First-principles data

- the aqueous cleavage of the Si-Si bond of SiF3-SiH(SiH3)2 (a cluster model of silicon) by F⁻, 3 further explicit waters, etchant at 1 mol/L, associative path: PBE0-D3(BJ)/SMD//B3LYP-D4 (remark: this method missed its lab check; in ωB97M-V/SMD it lies below a neighboring minimum, so is no barrier from that side) free energy of TS4 (2 hydrogen transfers) relative to the isolated reactants at 25 °C 6.8 kJ/mol
- tetragonal SrTiO3(001) (SrO termination), clean at the outset, carrying 0.8 adsorbed HCl per nm², cell area 1.21 nm²: rev-vdW-DF2//r2SCAN+rVV10 vacuum level shift relative to the unmodified surface, referenced to the electrostatic potential deep in the slab 1.05 eV